At the DFT-r2SCAN level, Li2BaCd2Ge2 [R-3m] shows an avg. Im ε_inter for λ from 800 to 2500 nm of 11. According to DFT-r2SCAN, WNiRh2 [I4/mmm] has a W 5d contribution to N(E_F) in states per eV per W atom of 0.50, a Ni 3d contribution to N(E_F) in states per eV per Ni atom of 1.20 and a Rh 4d contribution to N(E_F) in states per eV per Rh atom of 0.62. At the r2SCAN+rVV10 level, C6H14N2O10 [P-1] shows a splitting of the top two valence bands of 0.15 eV. According to r2SCAN+rVV10, Tl2SrSe2 [R-3m] has an ab-plane effective electron mass of 0.48 mₑ and an electron effective mass along the c axis of 0.45 mₑ. According to DFT-r2SCAN, CaV2O6 [P-31m] has a splitting of the top two valence bands of 0.03 eV. According to DFT-r2SCAN, Sc3MgIr8 [P3m1] has an unscreened Drude plasma energy of 2.36 eV, a lowest bare plasma energy over all polarisations of 2.25 eV, a solar absorptivity of the opaque material of 36 %, a visible transmittance T_vis at a film thickness of 10 nm of 12 %, a hyperbolic bandwidth of 0.00 eV and an avg. Im ε_inter for λ from 800 to 2500 nm of 57. According to r2SCAN+rVV10, CaSc2Se4 [Fd-3m] has a theoretical energy gap of 1.97 eV. According to DFT-r2SCAN, YTi3Bi4 [Fmmm] has a Re ε_r at 633 nm wavelength of 2.5 and an imaginary dielectric function ε_2(633 nm) of 23. According to DFT-r2SCAN, La2Pt3CuSi4 [P-4m2] has a CIE L* of 72, a color coordinate a* of 2, a b* coordinate in CIELAB colour space of 4 and a chroma in the CIE L*a*b* colour space of 4. At the DFT-r2SCAN level, Y2Ni2In [P4/mbm] shows an intensity reflection coefficient at 450 nm of 54 %, an intensity reflection coefficient at 550 nm of 55 %, an intensity reflection coefficient at 633 nm of 58 % and an intensity reflection coefficient at 650 nm of 58 %. According to DFT-r2SCAN, Cu2MoO5 [C2/m] has an electron band mass of 7.60 mₑ. According to r2SCAN+rVV10, Cs2HgU3S8 [Cm] has a ΔE_f of -1.46 eV per atom. According to DFT-r2SCAN, Ti3Ni2Ga3 [P-62m] has a number of electrons in occupied 4p states per Ga atom of 2.5 and a Ga 4p-band center vs. E_F (occupied states) of -3.33 eV. According to r2SCAN+rVV10, La5IrS4 [I4/mmm] has a plasma frequency ω_p of 3.25 eV, a √⟨v_F²⟩ of 3.97 ×10⁵ m/s, a λ × ρ_0 of 21.0 ×10⁻¹⁶ Ω m², a minimum plasma frequency of 2.46 eV, an ω_p,max of 3.58 eV and a ρ × λ (best axis) of 17.8 ×10⁻¹⁶ Ω m². At the r2SCAN+rVV10 level, Ca4PBr5 [C2/m] shows a ΔE_f of -2.12 eV per atom. According to DFT-r2SCAN, Ni2PdPt [Cmmm] has an avg. Im ε_inter for λ from 800 to 2500 nm of 51.